Computed values

## Y3Li2Ag (space group P4/mmm)
HISS+SOC results
density of states within about 0.2 eV of the Fermi level: 0.630 states/eV per atom

## ZrMoN (space group P4/nmm), under 8 GPa
revTPSS results
density of states within about 0.2 eV of the Fermi level: 0.413 states/eV per atom

## RuCu2Al4 (space group I4/mmm)
MS1 results
density of states within about 0.2 eV of the Fermi level: 0.473 states/eV per atom

## Ta2Rh2In (space group I4/mmm)
BEEF-vdW results
density of states within about 0.2 eV of the Fermi level: 0.725 states/eV per atom

## Au3InSb2 (space group I4/mmm)
HSE results
density of states within about 0.2 eV of the Fermi level: 0.311 states/eV per atom

## Zr3S4Te2 (space group P3m1)
rVV10 results
density of states within about 0.2 eV of the Fermi level: 0.285 states/eV per atom

## CsCl-type VRu, +1.5% uniaxial deformation along [111]
HSE results
density of states within about 0.2 eV of the Fermi level: 1.191 states/eV per atom
mean Fermi velocity: 3.998 10⁵ m/s
energy relative to the unstrained cell: 0.768 meV/atom
uniaxial stress, positive in tension: 2.422 GPa

## AgCdSbO4 (space group I-4), at the lattice parameters of AgZnSbO4
PBEsol+D3(BJ) results
density of states within about 0.2 eV of the Fermi level: 0.309 states/eV per atom